Computed values

We ran GGA-PBEsol on the band of the O-H stretch of weakly hydrogen-bonded OH bonded to Si (the lower in wavenumber of 2 such; 2 modes per cell) at the reacting site before the step Ru(chd)(CO)3 → Ru(chd)(CO)2* + CO (chd = 1,3-cyclohexadiene) on hydroxylated α-cristobalite SiO2(101) (single silanols, 4.9 OH/nm²) (1.6 nm² supercell) and found that its bond length averaged over the stretching bonds is 0.985 Å.